monoclinic zirconia, Ge–Mg defect pair (GeZr–MgZr), charge -1, spin 1/2, about C1 symmetry, nucleus: Zr with 7 O at 2.05 to 2.31 Å, 3.64 Å from the atom with the most spin by HSE06 hybrid DFT (remark: this charge is never the stable one; the isotropic part is numerically unsure by about 3 MHz; the isotropic part lacks core polarization) => isotropic ⁹¹Zr hyperfine coupling a 2.55 MHz